Computed values

Ti2NbB4 [Immm] was studied in PET-MAD-S 1.6 (machine-learned potential), where its bulk modulus equals 206 GPa. MgBe$_2$Zn$_2$S$_5$ [R3m, rhombohedral] was studied in SevenNet-l3i5 (machine-learned potential), where its bulk modulus equals 77 GPa. Within optB88-vdW, CrSn$_2$ [P6$_2$22, hexagonal] ((0001) in-plane biaxial strain of +1.5%) is found to have a density of states within about 0.2 eV of the Fermi level of 0.718 states/eV per atom, a spin polarisation near the Fermi level of 7.28 % and a largest spin moment on one atom of 2.709 μB. Within WC, copper molybdate (CuMoO$_4$) [P4/nbm, tetragonal] is found to have a density of states within about 0.4 eV of the Fermi level of 0.668 states/eV per atom, a spin polarisation near the Fermi level of -57.78 % and a largest spin moment on one atom of 0.576 μB.